DFT results

Crystal & Symmetry & System & Theory & Remark & ΔE_f [eV] \\
\hline
TaAs2 & C2/m & neutral As vacancy (8-fold site), 36-atom cell, Ta-rich & PBEsol & - & 2.45 \\
Ti3TaC4 & Cmmm & neutral carbon vacancy defect (Vac_C) (next to 2 Ta and 4 Ti), 32-atom cell, from the pure elements & PBEsol & - & 0.83 \\
Bi3NbO7 & C2221 & neutral Bi-on-Nb antisite, 44-atom cell, from the pure elements & SevenNet-l3i5 (machine-learned potential) & - & 6.35 \\
VTi2CN2 & I4mm & neutral carbon vacancy defect (Va_C), 30-atom cell, from the pure elements & HSE06 & doubtful: it includes the strain energy of another functional's geometry & 0.44 \\
W3Nb13 & Amm2 & neutral niobium vacancy defect (Vac_Nb) (site 7 of 7), 32-atom cell, Nb-rich & r2SCAN & - & 2.89 \\
Pt6Rh2Ru & C2/m & neutral ruthenium vacancy defect (Vac_Ru), 36-atom cell, from the pure elements & PBEsol & - & 0.72 \\
RhKCs2F6 & Fm-3m & neutral cesium-on-potassium antisite (Cs_K), 40-atom cell, from the pure elements & r2SCAN+D3(BJ)-ATM & - & 1.16 \\
Ga7NP2As4 & P1 & neutral gallium vacancy defect (Vac_Ga) (site 4 of 7), 28-atom cell, from the pure elements & r2SCAN+D3(BJ)-ATM & - & 3.74 \\
GaB3N2P2 & Cm & neutral gallium-on-phosphorus antisite (Ga_P) (next to 3 B), 32-atom cell, from the pure elements & PET-OMat-S (machine-learned potential) & doubtful: it includes the strain energy of another functional's geometry & 1.85 \\
In7As2Sb5 & C2/m & neutral antimony vacancy defect (Vac_Sb) (site 2 of 3), 42-atom cell, from the pure elements & optPBE-vdW & doubtful: it includes the strain energy of another functional's geometry & 0.22 \\
Al2Fe3Ti & P4/mmm & neutral interstitial carbon (C_i), 24-atom cell, from the pure elements & SevenNet-0 (machine-learned potential) & - & 0.82 \\
Na2PtTe2 & Cmc21 & neutral Na vacancy (7-fold site), 30-atom cell, from the pure elements & PBEsol & - & 1.89 \\
dhcp Al & P6_3/mmc & neutral vacancy (Vac_Al) (site 2 of 2), 36-atom cell, from the pure elements & WC & doubtful: it includes the strain energy of another functional's geometry & 0.71 \\
Al3PtY3Ge2 & P-62m & neutral native platinum interstitial (Pt_i), 27-atom cell, from the pure elements & r2SCAN+rVV10 & - & 1.90 \\
Ni9Co2Rh & P4/mmm & neutral nickel vacancy defect (Vac_Ni) (site 2 of 4), 48-atom cell, from the pure elements & r2SCAN+rVV10 & doubtful: it includes the strain energy of another functional's geometry & 1.90 \\
VHf4C5 & I4/mmm & neutral hafnium vacancy defect (Va_Hf) (site 2 of 2), 50-atom cell, from the pure elements & rev-vdW-DF2 & doubtful: it includes the strain energy of another functional's geometry & 8.76 \\
V2TaTiO6 & R3 & neutral titanium-on-vanadium antisite (Ti_V) (site 2 of 2), 40-atom cell, from the pure elements & r2SCAN+D3(BJ)-ATM & doubtful & -1.12 \\
Zn4Cd2S5Se & Cm & neutral native cadmium interstitial (Cd_i), 36-atom cell, from the pure elements & PBEsol & - & 3.13 \\
Pd9ZrHf2 & P4/mmm & neutral palladium vacancy defect (Vac_Pd) (site 2 of 4), 24-atom cell, from the pure elements & HSE06 & doubtful: it includes the strain energy of another functional's geometry & 2.67 \\
MoWSSe2Te & P3m1 & neutral selenium-on-tellurium antisite (Se_Te) (site 1 of 2), 48-atom cell, from the pure elements & r2SCAN+rVV10 & - & -1.04 \\
MoSeTe & P-3m1 & neutral selenium vacancy defect (Vac_Se) (site 2 of 2), 36-atom cell, from the pure elements & r2SCAN+rVV10 & - & 3.55 \\
AgNiSc2 & P4/mmm & neutral scandium vacancy defect (Vac_Sc), 32-atom cell, from the pure elements & SevenNet-l3i5 (machine-learned potential) & - & 1.29 \\
CuNi4Sc & F-43m & neutral copper-on-scandium antisite (Cu_Sc), 24-atom cell, from the pure elements & PET-OMAD-S (machine-learned potential) & - & 3.14 \\
Sn4Ag3MgBa2 & P-4m2 & neutral silver vacancy defect (Vac_Ag) (5-fold site), 30-atom cell, from the pure elements & r2SCAN+SOC & doubtful: it includes the strain energy of another functional's geometry & 0.81 \\
AlCdCuS3 & Cm & neutral sulfur vacancy defect (Vac_S) (next to 2 Al, 1 Cd and 1 Cu), 36-atom cell, from the pure elements & MACE-MPA-0 (machine-learned potential) & - & 3.31 \\
TaHf2Se3Te3 & P3m1 & neutral hafnium vacancy defect (Vac_Hf) (next to 6 Te), 36-atom cell, from the pure elements & r2SCAN+D3(BJ) & - & 4.55 \\
NaIO3 & Pnma & neutral O vacancy (site 2 of 2), 40-atom cell, from the pure elements & LDA & doubtful: it includes the strain energy of another functional's geometry & 1.16 \\
Pt2NiZn & P4/mmm & neutral Zn vacancy, 32-atom cell, from the pure elements & PET-OMat-S (machine-learned potential) & - & 2.06 \\
AgNiTe2 & R-3m & neutral Ni interstitial, 28-atom cell, from the pure elements & LDA & doubtful: it includes the strain energy of another functional's geometry & -0.47 \\
BiYMg2O6 & R3 & neutral yttrium-on-magnesium antisite (Y_Mg) (site 1 of 2), 40-atom cell, from the pure elements & SevenNet-l3i5 (machine-learned potential) & - & -2.63 \\
NbNa3Se4 & I-43m & neutral sodium vacancy defect (Vac_Na), 32-atom cell, from the pure elements & r2SCAN+D3(BJ) & doubtful: it includes the strain energy of another functional's geometry & 3.08 \\
CaCuBi & P31m & neutral Ca vacancy, 27-atom cell, from the pure elements & r2SCAN+SOC & doubtful: it includes the strain energy of another functional's geometry & 2.18 \\